Simulation summary

DFT-r2SCAN gives MgCu4Sn-type YMgNi4 a CIELAB lightness of 81, a CIELAB a* of 2, a CIE b* of 11 and a C* (CIELAB color) of 11.